We ran DFT (PBEsol) on HfTi3AuZn in No. 8 and found that its volume is 17.0 Å³ per atom.
When Zn3SSe2 in R3 is calculated with r2SCAN meta-GGA, the volume is 21.6 Å³ per atom.
When In2PSb in No. 160 is calculated with r2SCAN+SOC, the DOS within ~0.4 eV of EF is 0.041 states/eV per atom.
We ran DFT (PBEsol) on neutral Li on the Si site (Li_Si) in LiAlSi in No. 129 (24-atom simulation cell) and found that its DOS within ~0.4 eV of EF is 0.246 states/eV per atom.
We ran DFT (PBE) on the (001) surface of alpha-cristobalite-like CO2 (12.7 Å thin film) and found that its specific surface energy is -0.73 J/m².
We ran HSEsol on the (100) surface of BaScO2I in No. 63 (12.1 Å thin film) and found that its computed direct band gap is 3.037 eV.
When Pt2HgSe3 in P-3m1 is calculated with optB88-vdW, the DOS within ~0.4 eV of EF is 0.197 states/eV per atom.
We ran DFT (PBE) on the (11-20) surface of TaNbCN in No. 160 (6.3 Å thin film) and found that its average nearest-neighbor distance is 2.093 Å, its height difference between the highest and lowest nuclei in the film is 4.784 Å and its separation of the closest pair of atoms is 2.028 Å.
When the (11-20) surface of MgZrN2 in No. 166 (4.8 Å thin film) is calculated with HSE06 hybrid DFT, the VBM depth below vacuum is 3.91 eV.
When a two-dimensional structure of HfSSe in No. 156 (2L) is calculated with HSE06@PBE, the computed bandgap energy is 1.44 eV.
When a slab model of the (101) surface of CuO (≈10-Å-thick layer) is calculated with DFT (PBE), the work function is 5.45 eV.
When Br substituting for Se (Br_Se) (site 1 of 2) in KNaLi2Se2 in No. 99 (1 out of 8) is calculated with DFT-LDA (remark: doubtful: it includes the strain energy of another functional's geometry), the ΔE_sub is 0.76 eV.
When LaMnCoGe in No. 160 is calculated with DFT-LDA, the calculated density is 7.554 g/cc, the average nearest-neighbor distance is 2.456 Å, the mean Co–neighbor distance (7 nearest neighbors) is 2.442 Å and the mean Mn–neighbor distance (7 nearest neighbors) is 2.458 Å.
We ran revPBE on the (11-20) surface of LiInAsCl in No. 160 (4.2 Å thin film) and found that its conduction band minimum below the vacuum level is 2.94 eV.
When a neutral missing O atom (V_O) in rock-salt SrO in No. 225 (32-atom simulation cell) is calculated with DFT (PBE), the average nearest-neighbor outward relaxation at the defect site is 0.065 Å and the maximum host-atom displacement Δr_max is 0.065 Å.
When the (100) surface of PbSi2C3 in No. 44 (8.2 Å thin film) is calculated with DFT (PBE), the specific surface energy is 2.02 J/m².
When the (11-20) surface of Ga2Al3As5 in No. 8 (8.0 Å thin film) is calculated with HSE06 hybrid DFT, the computed bandgap energy is 1.77 eV.
When Sc3PO7 in No. 160 is calculated with SevenNet-0 (machine-learned potential), the C44 is 45.64 GPa, the largest normal-mode wavenumber at the simulation cell's Brillouin-zone center is 984.1 1/cm, the Poisson's ratio νH in the Hill approximation is 0.380, the polycrystalline longitudinal sound velocity is 6.886 km s⁻¹, the S-wave velocity of the polycrystalline material is 3.025 km s⁻¹ and the θD from the mean sound velocity is 427.1 K.
We ran DFT (PBE) on the (11-20) surface of In2Bi in P63/mmc (11.0 Å film) and found that its average nearest-neighbor distance is 3.245 Å, its height difference between the highest and lowest nuclei in the film is 8.395 Å and its separation of the closest pair of atoms is 3.126 Å.
When SnSiGeN4 in No. 11 is calculated with WC (remark: doubtful: it includes the strain energy of another functional's geometry), the enthalpy of mixing ΔH_mix from the P21/m end members Si2GeN4 and Sn2GeN4 is 36.86 meV atom⁻¹.
We ran DFT (PBEsol) on Si substituting for In (Si_In) (site 1 of 5) in In5BN4P2 in No. 156 (1 out of 15) and found that its ΔE_sub is -0.89 eV.
When the (001) surface of Pd (5.9 Å thin film) is calculated with r2SCAN meta-GGA, the specific surface energy is 1.76 J/m². In the lab, Pd (fcc, Fm-3m) shows a mean surface energy of 2.1 J/m².
We ran SCAN on Hf2TiWSi8 in No. 21 and found that its DOS within ~0.4 eV of EF is 0.294 states/eV per atom.
When Ti substituting for Nb (Ti_Nb) in TaNbO5 in No. 6 (1 out of 4) is calculated with DFT-LDA, the computed width of the largest electronic gap close to EF is 1.653 eV and the computed electronic gap between occupied and empty levels is 0.000 eV.